Computed values

* polar orthorhombic (Pca21) ZrO2, (111) film at -3% biaxial strain, single domain, axis 1 the long one and 3 along the polarization as counted from fluorite: GGA-PBEsol (remark: not checked against measurements) elastic constant C11 429 GPa, elastic constant C22 391 GPa, elastic constant C33 351 GPa, elastic constant C23 131 GPa, elastic constant C13 142 GPa, elastic constant C12 189 GPa